| Compound | Space group | System | Method | Remark | Result |
|---|---|---|---|---|---|
| Pt (platinum) | Fm3̄m, cubic | step running along the [011] direction on the (100) facet, obtained from the unreconstructed stepped (11 1̄ 1) surface with single-layer steps and 15.2 Å terraces | LDA on rescaled PBEsol geometries | the same calculation in r2SCAN+rVV10 missed its lab check; not converged with the slab's thickness or the k-mesh | step formation energy E_step per unit cell along the step 49 meV; formation energy per unit length of step edge 17.6 meV/Å |
| TMS-functionalized amorphous SiO₂ with 2.1 O-TMS groups/nm² and 2.1 OH groups/nm² | - | etch step (*O)3Si(OSi(CH3)3) + HF(g) + HF(g) → (*O)2SiF(OSi(CH3)3) + *OH + HF(g) (HF breaking the Si-O back bond, with a second HF as the proton's relay), scission of the 1.66 Å bond at the Si with starting Si-O bonds of 1.60, 1.60, 1.66 and 1.66 Å, in-plane cell area 1.45 nm² | transition-state theory on HSE06-D3(BJ)//r²SCAN+rVV10 with a CCSD(T) cluster correction | r2SCAN+rVV10 missed its lab check on barriers; one patch of a glass that a learned potential made; one site of one small amorphous model; the reference surface relaxed to a lower form | decadic logarithm of the barrier-crossing rate constant in s⁻¹ from the adsorbed state at 25 °C -7.2; decadic logarithm of the barrier-crossing rate constant in s⁻¹ from the adsorbed state at 250 °C 0.6; decadic logarithm of the barrier-crossing rate constant in s⁻¹ from the adsorbed state at 600 °C 4.7 |
| one adsorbed S atom on an Au(100) substrate | - | - | r²SCAN+rVV10 | not checked against measurements | adsorption energy relative to the free atom (negative = bound) -3.913 eV |
| splitting of surface-bound Si₂H₆ into 2 surface-bound SiH₃ fragments on molybdenum(110) with a pre-existing fluorine coverage of 7.1 atoms per nm² | - | surface cell area 1.12 nm² | harmonic transition-state theory on r²SCAN+rVV10//rev-vdW-DF2 | the same calculation in rev-vdW-DF2 missed its lab check on clean surfaces' barriers; the layer rearranges into a higher form than its reference, and a lower one may exist; an adsorbate has partly split; an adsorbed state may be short-lived; it may split as it lands; no saddle, and the path may rise further | log10(k1/s⁻¹), forward step, T = 200 °C 8.3; log10(k1/s⁻¹), forward step, T = 300 °C 9.1 |
| bare rutile-phase TiO₂ (110) substrate | - | Hf atom (in C6H18HfN3; bonded to 3 N, and to 3 O of the surface) of reacted Hf(NMe2)4 (split into C6H18HfN3 (on O and Ti) and C2H6N (on Ti)), adsorbed at an areal density of 0.87/nm² | PBEsol ΔSCF on r²SCAN+rVV10 geometries | its lab check passed, but had no case like this; its calibration, in a metal, may not carry over; other products may be lower; less sure for a transition metal in a compound | Hf 4f7/2 binding energy (referenced to the vacuum level of the adsorbate-free surface, calibrated to one measured line) 21.68 eV |
| aqueous-phase reaction Si(CH₂OH)(OH)₂-OSiH₃ + F⁻ breaking the Si-O bond (cluster model of a low-k film or silane monolayer) | - | with 3 extra explicit water molecules and 1 M etchant, via an associative route | r²SCAN-D4/SMD//B3LYP-D4 | this method missed its lab check | effective activation Gibbs energy at 25 °C (maximum rise above the lowest preceding minimum, reactants included) 43.2 kJ/mol; log₁₀(k_TST/s⁻¹) per bond (25 °C, [etchant] = 1 M) 5.2 |
| (101̄4) NiCl₂ with one additional NiCl₂ unit | - | reaction Ni* + Cl* + H(Me2amd)(g) → Ni(Me2amd)* + HCl(g) (Me2amd = N,N'-dimethylacetamidinate) at the added Ni atom (originally bonded to 4 Cl), 1.44 nm² surface cell | HSE06-D3(BJ)//r²SCAN+rVV10 | not checked against measurements | reaction energy for uptake of the ligand -0.60 eV |
| CHCHCCHCH* → CHCHCCHC* + H* on η2-CuAl(001) (Al/Cu-terminated, axis convention b < c < a) | - | - | rev-vdW-DF2 | this method missed its lab check | activation barrier relative to the adsorbed reactant 1.91 eV |
| initial complex formed between GaF₃ and CH₃CH₂OH in the gas phase before protolytic cleavage to Ga(CH₃CH₂O)F₂ and HF | - | singlet state | ωB97X-D3(BJ) | - | S − ΣS(free reactants) at 298 K, 1 bar -149.4 J/(mol K); Hirshfeld group charge Q of the atoms originating from the first reactant -0.33 e |
| Ni substituting for Ti at the coincidence interface of C54 TiSi2(001) with Si-terminated 3C-SiC(111) | - | substituting on the most open Ti site, one solute atom per 0.59 nm², matched at 3:7 surface cells, rotated by 10.7°, SiC strained by 1.6% and 1%, with a the shortest axis and c the longest | r2SCAN | not checked against measurements; an idealized interface, with no sites tried inside the SiC | segregation energy relative to a substitutional site in bulk TiSi₂ (negative = favorable segregation) 0.33 eV |
| wurtzite-phase Al₀.₆₇Sc₀.₃₃N (0001) layer between two grounded Ti-terminated TiN (111) contacts | - | 8 cation planes thick, ordered alloy with zigzag chains of the rarer cation, rock-salt TiN strained to fit the film, abrupt single-domain model, polarized from bottom to top, with one added H atom in the top electrode, one per 55 Å², neutral cell | r²SCAN+rVV10 | not checked against measurements; the electrode is strained by up to 5.6% | dNN(H–Ti) for the added H, after relaxation 1.69 Å; dNN(H–N) for the added H, after relaxation 1.89 Å |
| solid Zr2(thd)2(OiPr)6 | - | molecular crystal, space group P1̄, Z = 1 per primitive cell, ordered model of a disordered crystal | PBE0-D4//rev-vdW-DF2 | the same calculation in rev-vdW-DF2 missed its lab check on differences between like compounds; melting and decomposition are ignored; this method overstates metal-organics' vapor pressures, on average over tenfold; a very soft mode may overstate the entropy and pressure | log10 of the vapor pressure in Pa at 175 °C 4.4; log10 of the vapor pressure in Pa at 225 °C 6.2; log10 of the vapor pressure in Pa at 275 °C 7.7 |
| Si(100)-(2×1), with one H on each dimer atom | - | reaction Si-H* + VOCl3 → Si-VOCl2* + HCl (ligand exchange on a hydrogen-ended surface), 1.18 nm² cell | RPBE//r²SCAN+rVV10 | not checked against measurements; includes a rearrangement after desorption | product desorption energy -0.76 eV |
| hydroxylated monoclinic HfO2(001), with 7.6 bridging OH per nm² | - | surface O atom (bonded to 2 Hf, and to Mo of the adsorbate; 0.1 Å below the adsorbate-free surface's top heavy atom; O-Hf 2.16 to 2.19 Å, O-adsorbate Mo 1.92 Å) beside the adsorbed product of the step O-H* + O-MoO2Cl* → (O)2MoO2* + HCl (earlier: MoO2Cl2 binds at O-H and loses Cl as HCl), coverage 0.95 per nm² | PBEsol ΔSCF on r²SCAN+rVV10 geometries | its lab check passed, but had no case like this; the product may have lower forms | O 1s binding energy (referenced to the vacuum level of the adsorbate-free surface, calibrated to one measured line) 536.34 eV; XPS chemical shift of O 1s from the substrate component 0.94 eV |
| splitting of surface-bound SiHBr₃ into surface-bound SiHBr₂ and one bromine adatom on the silicon/titanium-terminated (131) face of C54 TiSi₂ (a-axis shortest, c-axis longest) | - | - | harmonic transition-state theory on rev-vdW-DF2 | this method missed its lab check on barriers; it probably has a faster way to split; further bonds break past the saddle | log10(k1/s⁻¹), forward step, T = 200 °C 12.8; log10(k1/s⁻¹), forward step, T = 300 °C 12.8; log10(k1/s⁻¹), forward step, T = 400 °C 12.9; log10 of the reverse rate constant in s⁻¹ at 300 °C, per site at unit coverages -7.8; log10 of the reactive sticking coefficient at 300 °C 0.0 |
| SrO-terminated (001) surface of tetragonal SrTiO₃, bare before adsorbing 2.5 HF per nm² | - | removal of one surface atom as SrF2(g), 1.21 nm² surface cell | rev-vdW-DF2//r²SCAN+rVV10 | not checked against measurements; an upper bound | energy cost of removal at the easiest site found, with any ligands abstracted from the surface 4.35 eV |
| reaction N2H4* → 2 NH2* on Ir(211) precovered with 1.6 (MeCp) per nm² | - | surface cell area 1.82 nm² | harmonic transition-state theory on r²SCAN+rVV10//rev-vdW-DF2 | the same calculation in rev-vdW-DF2 missed its lab check on clean surfaces' barriers; any barrier to entering the layer is left out | decadic logarithm of the reactive sticking coefficient at 300 °C in the absence of blocking by the layer 0.0 |
| In-Ga-Zn oxide (amorphous, 3:1:2 metal atomic ratio) | - | O atom (bonded to 1 In, 1 Ga and 1 Zn; 3.92 Å from the defect) at an O vacancy with one H 4.4 Å away (charge -1; as H on metal; the missing O was bonded to 3 In; the metals nearest to the vacant site are In at 1.5 Å, In at 2.2 Å, Ga at 2.5 Å, In at 2.7 Å and In at 3.5 Å) | HSE06 on r²SCAN geometries | such values missed their lab check; a learned potential made the glass; it may ionize in a larger cell; metals trap two of the electrons, and in HSE06 such forms are almost never as stable as charge +1; includes a lasting rearrangement of the glass | C_Q(¹⁷O) 5.42 MHz |
| unsupported 3-cation-layer (100) slab cleaved from ferroelectric o-ZrO₂ (Pca21) | - | c as the polar axis, unpassivated | r²SCAN+rVV10 | not checked against measurements; it may have no barrier to the lower form; only metastable | surface energy (mean of both faces) 2.15 J/m^2; total energy relative to the bulk m-phase (P21/c) 1187.7 meV per cation; excess energy over the most stable geometry identified for the same slab 270 meV per cation; magnitude of the vacuum-level step across the film 0.23 eV |
| antipolar orthorhombic (Pbca) Hf0.75Zr0.25O2 with Ba on 3.12% of the cation sites and compensating vacancies on 1.56% of the O sites | - | stress-free, one quasi-random Hf23Zr8BaO63 cell | r²SCAN+rVV10 | - | cell volume divided by the number of cation sites 33.46 Å3 |
| Ni₃Al (trinickel aluminide) | Pm3̄m, cubic | Cu₃Au-type, simple shear on the (111) plane in the [11̄0] direction, other stress components relaxed | r2SCAN | not checked against measurements | shear strain (engineering) at peak stress 14 % |
| α-aluminum(III) oxide | R3̄c, rhombohedral | complex of C replacing O and Zr replacing Al, charge -1, atom: Zr with 1 C at 1.96 Å and 5 O at 2.00 to 2.23 Å, part of the defect | r²SCAN ΔSCF | such values missed their lab check, which had only other elements | Zr 3d core-level shift with respect to Zr_Al in the +1 charge state -3.33 eV; initial-state Zr 3d binding-energy shift with respect to the Zr_Al defect with charge +1 -3.00 eV; final-state screening term in ΔEB(Zr 3d) relative to Zr_Al(q = +1) -0.33 eV |
| interstitial Cl in amorphous In-Ga-Zn oxide (In:Ga:Zn = 4:1:1) | - | charge -1, as a chloride ion, with Cl bonded to Zn at 2.33 Å, Zn at 2.52 Å, In at 2.64 Å | r2SCAN | a learned potential made the glass | highest harmonic frequency from a partial Hessian of the defect atoms only 234 cm^-1; Bader effective charge of that Cl -0.65 e |
| I-covered InP(110) at a coverage of 2.7 I atoms/nm², starting from the clean surface | - | reaction HI(g) → I(surface) + 1/2 H2(g), 1.47 nm² surface cell | rev-vdW-DF2//r²SCAN+rVV10 | r2SCAN+rVV10 missed its lab check on metals; a rebuilt layer, which a real surface needn't reach | avg. reaction energy, zero to current coverage -1.31 eV |